Calculated properties

Q: What does r2SCAN give for Ag6Cr2O9 (space group R-3)?
A: The magnetic moment per atom is 0.00 μ_B/atom.

Task: estimate the PBE0 result for Ba4Mg3(CO3)6(C2O4) (space group C2, no. 5).
Answer: magnetic moment per atom 0.00 μ_B/atom

Q: What does HSE06 give for NaGe2N3 (space group Cmc2_1, no. 36)?
A: The magnetic moment per atom is 0.00 μ_B/atom.

Task: estimate the r²SCAN+rVV10 result for MgTi2N2Cl4 (space group C2/m).
Answer: magnetic moment per atom 0.00 μ_B/atom

Q: What does PBE give for perovskite CaTcO3?
A: The magnetic moment per atom is 0.00 μ_B/atom.

Task: estimate the r2SCAN result for MgSnN2 (space group P4/mmm, no. 123).
Answer: magnetic moment per atom 0.00 μ_B/atom

Task: estimate the PBE result for K2CoPdF6 (space group P2_1/m, no. 11).
Answer: magnetic moment per atom 0.00 μ_B/atom

Q: What does r²SCAN+U give for SrCrO3 (space group P3121)?
A: The magnetic moment per atom is 0.00 μ_B/atom.

Q: What does r2SCAN give for Ca7Mg (space group Fm-3m)?
A: The magnetic moment per atom is 0.00 μ_B/atom.

Task: estimate the r2SCAN result for LaMn4Sn2 (space group P4_2/mnm, no. 136).
Answer: magnetic moment per atom 0.00 μ_B/atom

Task: estimate the r2SCAN result for Ca2Rh3ZnP4 (space group P-4m2, no. 115).
Answer: magnetic moment per atom 0.00 μ_B/atom

Q: What does HSEsol give for CsCa4P3 (space group P4/mmm)?
A: The magnetic moment per atom is 0.00 μ_B/atom.

Task: estimate the r2SCAN result for Fe2Co4GaAs (space group P4/mmm, no. 123).
Answer: magnetic moment per atom 1.50 μ_B/atom

Task: estimate the r²SCAN+rVV10 result for Eu3Al2P4 (space group C2/c, no. 15).
Answer: magnetic moment per atom 2.33 μ_B/atom

Task: estimate the r2SCAN result for CoAs2 (space group Fdd2, no. 43).
Answer: magnetic moment per atom 0.00 μ_B/atom

Task: estimate the PBE result for HfW2Be3 (space group P6/mmm).
Answer: magnetic moment per atom 0.00 μ_B/atom

Q: What does r²SCAN+rVV10 give for TlNb2O4N (space group P2_1/m, no. 11)?
A: The magnetic moment per atom is 0.00 μ_B/atom.

Q: What does r²SCAN+rVV10 give for VTcCl6 (space group C2, no. 5)?
A: The magnetic moment per atom is 0.00 μ_B/atom.

Task: estimate the r2SCAN result for ReIr (space group P4/mmm, no. 123).
Answer: magnetic moment per atom 0.00 μ_B/atom

Q: What does PBE give for Ag2YScO4 (space group C2/m)?
A: The magnetic moment per atom is 0.00 μ_B/atom.

Task: estimate the r2SCAN result for full-Heusler YPd2Pb.
Answer: magnetic moment per atom 0.00 μ_B/atom

Task: estimate the r2SCAN result for LuAuGe (space group Pnma, no. 62).
Answer: magnetic moment per atom 0.00 μ_B/atom

Task: estimate the PBE0 result for BaPb2F6 (space group Pnma).
Answer: magnetic moment per atom 0.00 μ_B/atom

Task: estimate the r2SCAN result for NaMo6Se8 (space group R-3, no. 148).
Answer: magnetic moment per atom 0.00 μ_B/atom